β-Si₃N₄, Ptᵢ, charge state +1, total spin 1/2, approximate point group Ci (-1) by DD-PBE0 on HSE06 geometries => N↑ − N↓ summed over all N atoms 0.29 electrons, N↑ − N↓ summed over all Pt atoms 0.70 electrons, N↑ − N↓ summed over all Si atoms 0.00 electrons